Calculated properties

DFT-LDA predicts that AlN (wurtzite), Ca content 8.33% and Ti content 8.33% of cation sites ((0001) film, -1% biaxial strain, one Al40Ca4Ti4N48 SQS, single-domain) (remark: not checked against measurements) has a piezoelectric coefficient e33 of 1.62 C/m², a piezoelectric coefficient e31 of -0.66 C/m², a piezoelectric coefficient e15 of -0.43 C/m² and an e31,f of -1.32 C/m².